DFT-PBEsol predicts that a (110) thin film of CaLaCd2 intermetallic (about 11 Å thick, with Y for the outermost Ca) has a mean distance to the nearest neighbour of 3.210 Å, a height between the outermost atoms of 8.125 Å and a distance from a replaced site to the nearest atom of the rest of the film of 3.134 Å.

PET-OMat-S+D3(BJ) (machine-learned potential) predicts that BiSbSeTe2 (R3m) (remark: without LO-TO splitting) has a top optical phonon of 171 cm⁻¹.